rev-vdW-DF2 run on Q³ α-cristobalite SiO2(101) surface (4.9 SiOH nm⁻²), band of the Si-O stretch of OH bonded to Si (the lower in wavenumber of 2 such; one mode per cell) at the reacting site after the step Zn-O-H* + Hf(NMe2)4 → Zn-O-Hf(NMe2)3* + HNMe2 (earlier: ZnMe2 binds at O-H and loses Me as CH4, then H2O replaces the grafted group's Me with OH, releasing CH4), slab model with a cell area of 1.6 nm² (remark: not checked against measurements; the product may have lower forms) finished: surface-normal component of the infrared intensity per cell = 49 km/mol